DFT results

compound, symmetry, system, theory, mean density of states in a window of roughly ±0.2 eV centred on E_F [states/eV per atom], strain energy per atom [meV atom⁻¹], "uniaxial stress (+ tensile, − compressive) [GPa]"
Ir2Pd, I4/mmm, -3% uniaxial strain along [001], SCAN, 1.019, 11.70, -9.307